Compound  Symmetry  Case  Functional  Remark  Result
EtSH adsorbed on bare Pt(111)  -  coverage 0.94 per nm², intact  r2SCAN+rVV10  -  q_ads (Bader, net) 0.33 e; work function shift upon adsorption -1.19 eV
a-In-Ga-O (In:Ga = 3:1) containing an O_i defect  -  per-site values, averaged  hybrid DFT (HSE06)  a learned potential made the glass; not checked against measurements, and a related check on crystals missed; the RPA puts such levels lower in energy  E_c − ε(0/2−) 0.61 eV
beta-Si3N4  P63/m  Sb on Si's site  DFT (r2SCAN)  -  number of unpaired electrons (q = +1) 0.0; number of unpaired electrons (q = -1) 0.0; number of unpaired electrons (q = -2) 1; number of unpaired electrons (q = -3) 0.0; μ_Sb in the PAW sphere at defect charge state q = -2 0.25 μB
hydroxylated m-ZrO2(-111) at a bridging OH coverage of 4.5 nm⁻²  -  C atom (in C5H7O2; bonded to O and 2 C; one of 2 alike) of reacted acetylacetone (enol) (split into C5H7O2 (on Zr) and H (on O)), θ = 0.75 nm⁻²  PBEsol ΔSCF on r2SCAN+rVV10 geometries  its lab check passed, but had no case like this; other products may be lower; less sure, as electrons probably drifted into a level that the hole pulls down  C 1s XPS binding energy referred to the vacuum level of the surface before adsorption and calibrated to a single measured peak 291.64 eV
Cl:Si(111) surface  -  reaction Si2H6(g) + Cl* → SiH3* + SiH3Cl(g) (exchange with a surface group; the two bonds swap partners) at a surface Si atom, simulation cell of area 1.15 nm²  RPBE//r2SCAN+rVV10  not checked against measurements  reaction energy from separated reactants to separated products -0.03 eV
wz-AlN:Ca,Hf with 16.7% Ca and 16.7% Hf as percentages of all cation sites  -  (0001) epitaxial film, -1% biaxial strain, alloy modeled by one Al32Ca8Hf8N48 SQS  r2SCAN+rVV10  not checked against measurements  longitudinal acoustic velocity along c (open circuit) 7.48 km/s
W_Cu in CuAl2(001) (θ phase, Al-terminated, site depth 3.5 Å)  -  -  rev-vdW-DF2  -  height of W relative to the top atomic plane of the clean surface -3.17 Å; off-center displacement of W 0.30 Å; minimum W–Al interatomic distance 2.54 Å; minimum W–Cu interatomic distance 2.69 Å; Bader charge on W -2.84 e; greatest distance moved by a host atom 1.05 Å
interstitial H in amorphous Ga-Zn oxide (Ga:Zn = 1:2)  -  charge -1, as a hydroxyl whose O is bonded to Zn at 1.98 Å, Zn at 2.05 Å, Ga at 2.26 Å, with the next O 1.43 Å from H  DFT (r2SCAN)  a learned potential made the glass; this method's wavenumbers just missed their lab check  harmonic ν(O-H) 2424 1/cm; O–H bond distance 1.033 Å; Bader charge of H 0.63 e
a Ge vacancy near the interface of SiO2 on Si0.75Ge0.25(001) strained to Si  -  0.5 Å into the Si0.75Ge0.25 from interface 1, at a site bonded to 1 Ge + 3 Si  DFT (r2SCAN)  one site in one model; one charge is only metastable; includes a wider rearrangement of the stack; a lower state of another sort isn't counted; the same calculation in HSE06 missed its lab check  E(0/-2) − E_V, with E_V of Si0.75Ge0.25 1.30 eV; E(-1/-2) − E_V, with E_V of Si0.75Ge0.25 1.36 eV
bond cleavage in adsorbed SiHOC(CH3)(CHC(CH3)(O)) yielding the adsorbates SiOC(CH3)(CHC(CH3)(O)) and H on the Si-terminated (011) facet of the MnP-type phase of RhSi (cell edges b < a < c)  -  -  r2SCAN+rVV10//rev-vdW-DF2  not checked against measurements  reaction energy with each species adsorbed separately 0.61 eV
zinc-blende SiGe  F-43m  diffusion of interstitial gallium, an ordered alloy, path: the lowest for long-range travel, charge +1  DFT (PBEsol)  not checked against measurements  migration energy 1.33 eV; pressure derivative of the migration barrier, dE_m/dP 3.1 Å³; strain derivative of the migration barrier for biaxial strain in the (001) plane (tensile positive) -20 meV/%; minimum strain derivative of the migration barrier over orientations, uniaxial stress along [110] (tensile strain positive) -58 meV/%; maximum strain derivative of the migration barrier over orientations, uniaxial stress along [110] (tensile strain positive) 39 meV/%
low-density amorphous structure of InGaZnO4 at 4.75 grams per cubic centimetre  -  O atom (bonded to 1 In, 1 Ga and 1 Zn; 3.98 Å from the defect) at interstitial H (charge +1; as a hydroxyl; nearest metals Zn at 2.4 Å, In at 2.5 Å, Zn at 2.6 Å, Ga at 3.3 Å and Ga at 3.7 Å)  HSE06 on r2SCAN geometries  such values missed their lab check; a learned potential made the glass  C_Q(¹⁷O) 3.54 MHz
wurtzite Al0.75Sc0.25N with 8.33% Gd on the cation sublattice  -  0 GPa, one Al32Sc12Gd4N48 quasirandom supercell, lowest of the unconstrained ferroelectric switching paths found, 48 formula units  HSE06 on r2SCAN+rVV10 geometries  not checked against measurements  ferroelectric switching barrier 60.6 meV per formula unit
titanium silicide TiSi2  Fddd  dissolved W, rich limits from the elemental reference phases or the onset of spontaneous vacancy formation, neglecting secondary compound phases  PBEsol on r2SCAN geometries  the same calculation in r2SCAN missed its lab check  Q (V_Ti mechanism, equilibrium, Ti-rich, from the most stable site) 9.58 eV; equilibrium activation energy Q for diffusion via Ti vacancies in the Si-rich limit, measured from its lowest-energy site 7.57 eV
surface reaction Al(CH3CH(CH2)CH3)2Cl(ads) → Al(CH3CH(CH2)CH3)2(ads) + Cl(ads) on IrAl(110) with mixed Al/Ir termination  -  -  harmonic transition-state theory on RPBE//rev-vdW-DF2  an adsorbate has partly split; the saddle has no imaginary mode on a rigid slab; the saddle is mainly another motion than the bond's breaking  log10 k_fwd (s⁻¹) at 200 °C 10.5; log10 k_fwd (s⁻¹) at 300 °C 10.8; log10 k_fwd (s⁻¹) at 400 °C 11.1
reaction SeOF4(g) + e⁻ → SeOF3(g) + F⁻(g)  -  -  B2GP-PLYP-D3(BJ)//ωB97X-D3(BJ)  not checked against measurements  E_th (thermochemical, 0 K) -0.36 eV
reaction AlCl2(NSi2H6)(g) + e⁻ → AlCl2(g) + NSi2H6⁻(g)  -  -  PBE0-D3(BJ)//ωB97X-D3(BJ)  not checked against measurements  E_th (thermochemical, 0 K) 1.72 eV
gaseous RhI⁺  -  quartet, cation of: rhodium monoiodide  ωB97X-D3(BJ)  a ground state's spin is unsure  ZPE 0.013 eV; ω_e 210 1/cm
an isolated pair of neutral Mg and P atoms  -  lowest electronic state found, spin-unrestricted  scalar-relativistic r2SCAN  -  ⟨S²⟩ at 0.9 Å 0.76; ⟨S²⟩ at 1 Å 0.76; ⟨S²⟩ at 1.1 Å 0.76; ⟨S²⟩ at 1.2 Å 0.76; ⟨S²⟩ at 1.3 Å 0.76; ⟨S²⟩ at 1.4 Å 0.76
BPSG with an atomic ratio B:P:Si = 3:2:14 (modeled as Si28B6P4O75)  -  reaction Si-O + NH3 → Si-NH2 + H-O of one molecule with one Si-O bond, one bond selected for low product energy, r = 1.65 Å, CN(attacked Si) = 4 O, CN(leaving O) = 1 P + 1 Si, angle at the leaving atom 137°  rev-vdW-DF2 on r2SCAN+rVV10 geometries  barely checked against measurements; the glass is a bond-switching model; probably about 0.2 eV too low, to judge by coupled cluster on molecules  transition state energy E_TS (referenced to the free gas and pristine glass) 0.75 eV; energy barrier relative to the most stable pre-reaction complex at the bond 0.92 eV
CF3CFCFO⁻ + F dissociation channel of electron attachment to an isolated C2F5COF molecule  -  parent molecule: pentafluoropropionyl fluoride  r2SCAN-D4//ωB97X-D3(BJ)  not checked against measurements  E_th (thermochemical, 0 K) 1.49 eV
AlMe2Cl adsorbed on bare rutile TiO2(110)  -  adsorbed as the whole molecule, 0.87 per square nanometre  RPA@PBEsol//r2SCAN+rVV10  not checked against measurements; depends on the slab's thickness; counts from the monomer, though the vapour can be largely dimers  adsorbate binding energy E_b (more negative = stronger binding) -1.84 eV
reaction MoCp(CO)* → Mo(Cp)* + CO* on Mo(111)  -  -  rev-vdW-DF2  -  length of the breaking Mo-C bond in the transition state 2.28 Å; magnitude of the TS imaginary frequency with the slab atoms held fixed 137 1/cm; Bader charge on the adsorbate in the transition state (net) -0.65 e; ZPE difference between transition state and initial state 0.02 eV
gaseous RuBr2(CO)2  -  name: dibromodicarbonylruthenium  binary-encounter-Bethe (BEB) theory on Hartree-Fock orbitals with an ωB97M-V threshold  not checked against measurements; Hartree-Fock's electronic state may differ from DFT's  ⟨σ_ion v⟩ for Maxwellian electrons at kT_e = 2 eV 5.9e-16 m³/s; ⟨σ_ion v⟩ for Maxwellian electrons at kT_e = 3 eV 4.3e-15 m³/s; ⟨σ_ion v⟩ for Maxwellian electrons at kT_e = 5 eV 2.6e-14 m³/s; ⟨σ_ion v⟩ for Maxwellian electrons at kT_e = 10 eV 1.2e-13 m³/s